Computed values

[optB88-vdW//r2SCAN+rVV10] Si(110), with one H on each top Si atom, reaction Si-H* + SiMe3(NMe2) → Si-SiMe3* + HNMe2 (SiMe3(NMe2) = (dimethylamino)trimethylsilane), 1.25 nm² cell (remark: r2SCAN+rVV10 missed its lab check on barriers; a higher saddle may lie on the way; the saddle covers only part of the step): transition-state energy relative to the adsorbed state = 1.65 eV, ΔETS (vs. separated reactants) = 1.05 eV
[r2SCAN+rVV10] β-Si3N4(0001) with 6.0 NH2 and 6.0 NH per nm², etch step (*N)2(*NH)Si(SH) + HF(g) + H2O(g) → (*N)2(*NH)SiF + H2O(g) + H2S(g) (HF replacing SH, with H2O as the proton's relay), 1.50 nm² cell (remark: this method missed its lab check on barriers; a barrierless path may exist; a higher saddle may lie on the way; a lower adsorbed state, with the proton already passed, may exist): ΔE‡ relative to the adsorbed reactants = 1.68 eV